DFT results

DFT-r2SCAN run on MgZnO2 (space group Pmc21), Rh on Mg's site, an ordered alloy finished: Bader charge of the Rh atom (defect charge +3) = 1.69 e, Bader charge of the Rh atom (defect charge +2) = 1.49 e, Bader charge of the Rh atom (defect charge 0) = 0.97 e